Calculated properties

## MoWSe4 (space group No. 160), neutral Se antisite on the Mo site, periodic cell with 24 atoms
PBEsol+DMFT results
long-time d-shell moment in the paramagnet (maximum over sites): 0.327 Bohr magnetons
maximum instantaneous local moment of a d shell: 1.787 Bohr magnetons